DFT results

When Co₃Pt (space group #139) is calculated with r2SCAN+SOC, the density of states within about 0.2 eV of the Fermi energy is 0.916 states/eV per atom, the max. atomic spin moment m_s is 1.992 Bohr magnetons and the largest single-atom μ_orb (magnitude) is 0.072 Bohr magnetons.
When FeCoPt₂(110) (space group #47) (8.7 Å film) is calculated with DFT (PBEsol), the density of states within about 0.2 eV of the Fermi energy is 0.990 states/eV per atom, the degree of spin polarisation around E_F is -57.64 % and the max. atomic spin moment m_s is 3.013 Bohr magnetons.
When Ca₄IrCu(001) (space group #15) (8.0 Å film) is calculated with DFT (r2SCAN), the density of states within about 0.2 eV of the Fermi energy is 0.726 states/eV per atom.
When the (110) surface of Fe2CoGe (space group F-43m) (4.0 Å film) is calculated with DFT (r2SCAN) (remark: doubtful), the density of states within about 0.2 eV of the Fermi energy is 0.736 states/eV per atom and the degree of spin polarisation around E_F is -28.58 %.